compound; method; remark; work of separation (WoS) [J/m^2]
Pm-3m ScRh3(100)/R-3m Ba3Nb2O8(01-12) junction; r2SCAN+rVV10; this method failed a lab check: work of separation; 1.19
I4/mmm In(101) on P63/mmc LaSeF(0001); r2SCAN+rVV10; this method failed a lab check: work of separation; 0.624